First-principles data

compound	system	theory	remark	integrated IR absorption intensity per cell, polarised along the surface normal [km/mol]
α-cristobalite SiO2(101) surface with 4.9 single silanol groups per nm²	band of the O-H stretch of weakly hydrogen-bonded OH bonded to Hf and Si (one mode per cell) at the reacting site after the step Hf-O-H* + AlMe3 → Hf-O-AlMe2* + CH4 (earlier: HfCl4 binds at O-H and loses Cl as HCl, then H2O replaces the grafted group's Cl with OH, releasing HCl (three times)), 1.6 nm² cell	DFT-PBEsol	not checked against measurements; the product may have lower forms	43